According to DFT-r2SCAN, Y₇HfN₈ (space group Fm3̄m, #225) has a surface energy of the most stable facet and termination of 1.07 J m⁻² and a work function of the most stable termination of the lowest-energy surface of 1.81 eV. At the r2SCAN+rVV10 level, BaLa₉As₈SeS (space group Cm, #8) shows a surface energy of the most stable facet and termination of 1.23 J m⁻² and a work function of the most stable termination of the lowest-energy surface of 2.88 eV. According to DFT-r2SCAN, BaSc6Se9 (space group P-31m) has a surface energy of the most stable facet and termination of 0.34 J m⁻² and a work function of the most stable termination of the lowest-energy surface of 5.09 eV. At the DFT-r2SCAN level, YZr₄N₄ (space group I4/m, #87) shows a surface energy of the most stable facet and termination of 1.46 J m⁻² and a work function of the most stable termination of the lowest-energy surface of 2.73 eV. At the DFT-r2SCAN level, Ta7PtB8 (space group Pmmm) shows a surface energy of the most stable facet and termination of 2.29 J m⁻² and an exposed Pt fraction on the most stable surface (top view) of 77 %. At the DFT-r2SCAN level, CsTh₆Al₉Si₇As₂ (space group P6̄m2, #187) shows a surface energy of the most stable facet and termination of 0.30 J m⁻². According to DFT-r2SCAN, Ba₃Sc₂Cu₆Pb₂O₅ (space group Pmm2, #25) has a surface energy of the most stable facet and termination of 0.45 J m⁻² and a work function of the most stable termination of the lowest-energy surface of 1.50 eV. According to r2SCAN+rVV10, SrY₆ThON₇ (space group P4/mmm, #123) has a surface energy of the most stable facet and termination of 0.46 J m⁻². According to r2SCAN+rVV10, CaY₆ZrON₇ (space group P4/mmm, #123) has a surface energy of the most stable facet and termination of 0.91 J m⁻². At the r2SCAN+rVV10 level, Ta₂Te₃ (space group C2/m, #12) shows a surface energy of the most stable facet and termination of 0.19 J m⁻² and a work function of the most stable termination of the lowest-energy surface of 4.82 eV. At the DFT-r2SCAN level, SrCoAl₄ (space group Pmma, #51) shows a surface energy of the most stable facet and termination of 0.46 J m⁻² and a work function of the most stable termination of the lowest-energy surface of 2.63 eV. At the r2SCAN+rVV10 level, BaLaYSnOS (space group P4/nmm, #129) shows a surface energy of the most stable facet and termination of 0.45 J m⁻² and a work function of the most stable termination of the lowest-energy surface of 1.91 eV. According to DFT-r2SCAN, V8MnAl (space group P4/m) (element: Al) has a surface energy of the most stable facet and termination of 2.42 J m⁻². According to DFT-r2SCAN, Ac6AsS5 (space group P63/mmc) has a surface energy of the most stable facet and termination of 0.90 J m⁻² and a work function of the most stable termination of the lowest-energy surface of 4.93 eV. At the DFT-r2SCAN level, SrLaScIrSiO3 (space group P4/nmm) shows a surface energy of the most stable facet and termination of 0.80 J m⁻² and a work function of the most stable termination of the lowest-energy surface of 2.56 eV. At the DFT-r2SCAN level, Y₃O₂ (space group P3̄m1, #164) shows a surface energy of the most stable facet and termination of 0.77 J m⁻² and a work function of the most stable termination of the lowest-energy surface of 2.51 eV. At the DFT-r2SCAN level, Y₃Hf₂N₅ (space group C2/m, #12) shows a surface energy of the most stable facet and termination of 1.34 J m⁻² and a work function of the most stable termination of the lowest-energy surface of 1.54 eV. At the DFT-r2SCAN level, Ba2YPd3 (space group Cmcm) shows a surface energy of the most stable facet and termination of 0.28 J m⁻² and a work function of the most stable termination of the lowest-energy surface of 1.89 eV. According to DFT-r2SCAN, Cs2Zr7Ta2C6Bi4 (space group P-1) has a surface energy of the most stable facet and termination of 0.06 J m⁻² and a work function of the most stable termination of the lowest-energy surface of 0.97 eV. At the r2SCAN+rVV10 level, CsPd₄Zn₂As₂ (space group P4/mmm, #123) shows a surface energy of the most stable facet and termination of 0.44 J m⁻². According to DFT-r2SCAN, YZr₃N₄ (space group Pm3̄m, #221) has a surface energy of the most stable facet and termination of 1.22 J m⁻² and a work function of the most stable termination of the lowest-energy surface of 1.60 eV. According to DFT-r2SCAN, CsLa2Ir2Si7 (space group Cmcm) has a surface energy of the most stable facet and termination of 0.04 J m⁻² and a work function of the most stable termination of the lowest-energy surface of 1.31 eV. According to DFT-r2SCAN, YPd₅Te (space group P4/mmm, #123) has a surface energy of the most stable facet and termination of 0.20 J m⁻² and a work function of the most stable termination of the lowest-energy surface of 4.63 eV. At the DFT-r2SCAN level, Ho5Si2B8 (space group P4/mbm) (element: Si) shows a surface energy of the most stable facet and termination of 1.31 J m⁻² and an exposed Si fraction on the most stable surface (top view) of 0.00 %. At the DFT-PBEsol level, La9ThAl2N5 (space group P4/mmm) shows a surface energy of the most stable facet and termination of 0.73 J m⁻². According to DFT-r2SCAN, Sc3CO2 (space group C2/m) has a surface energy of the most stable facet and termination of 1.35 J m⁻². According to DFT-r2SCAN, RbKHf₄Sb₄ON (space group P4/mmm, #123) has a surface energy of the most stable facet and termination of 0.12 J m⁻² and a work function of the most stable termination of the lowest-energy surface of 1.37 eV. According to DFT-r2SCAN, Mn7Si2B6 (space group Cmmm) has a surface energy of the most stable facet and termination of 2.14 J m⁻² and a work function of the most stable termination of the lowest-energy surface of 4.77 eV. At the DFT-r2SCAN level, La₇Al₄B₃₆ (space group I4/mmm, #139) (element: Al) shows a surface energy of the most stable facet and termination of 1.21 J m⁻², a work function of the most stable termination of the lowest-energy surface of 4.11 eV and an exposed Al fraction on the most stable surface (top view) of 98 %. According to DFT-r2SCAN, Fe₂CoAl₈ (space group C2/m, #12) has a surface energy of the most stable facet and termination of 1.24 J m⁻² and an exposed Al fraction on the most stable surface (top view) of 81 %. At the DFT-r2SCAN level, Sc₅GeSe₅ (space group C2/m, #12) shows a surface energy of the most stable facet and termination of 0.54 J m⁻² and a work function of the most stable termination of the lowest-energy surface of 3.82 eV. At the r2SCAN+rVV10 level, BaLa₁₁Sb₄Te₈ (space group P4/mmm, #123) shows a surface energy of the most stable facet and termination of 0.48 J m⁻² and a work function of the most stable termination of the lowest-energy surface of 2.01 eV.